{"formula": "ilmenite CdSnO3", "sg": "#148", "expt.": "band gap 3.07 eV (ilmenite)", "xc": "evGW0 from r2SCAN", "lowest direct quasiparticle bandgap at the evGW₀ level [eV]": 3.38}